First-principles data

With r2SCAN+rVV10, we obtain for a short-circuited VN(111)/GaN(0001)/VN(111) capacitor with a wurtzite film and N-terminated electrodes (8 cation planes thick, rock-salt VN strained to fit the film, abrupt single-domain model, at the interface that the polarization points away from) (remark: not checked against measurements; an electrode reconstructed) a contact density N/A for N(film)–N(electrode) pairs of 1.6 per nm², a closest-contact distance d_min from film-side N to electrode-side N of 1.35 Å, a mean separation of contacting N atoms, one in the film and one in the electrode of 1.35 Å, a 2D density of N(film)···V(electrode) close contacts of 8.1 per nm², a minimum d(N–V) across the interface (film N, electrode V) of 1.92 Å and an average N(film)–V(electrode) contact distance of 2.07 Å.